First-principles data

1. SiMe2(NMe2)2 adsorbed on a free monolayer of WS2, molecular adsorption, coverage 0.72 nm⁻²: r2SCAN+rVV10 shortest nonbonded H···S distance between adsorbate H and surface S 2.79 angstrom, largest Si-N bond length change upon adsorption 0.026 angstrom